crystal; space group; method; mean distance between the Te site and its first-shell neighbors [Å]
C2H6Te6; P21/c, no. 14; r2SCAN+D3(BJ); 2.021
C4H7BrINTe2; Cc; HSE06 hybrid DFT; 2.113
C2H4N2Te2; P21/c, no. 14; r2SCAN+D3(BJ); 2.018
SbIn3Te6; P21/m, no. 11; r2SCAN meta-GGA; 3.016
Ag2Sb2MnTe6; C2/m; r2SCAN meta-GGA; 2.963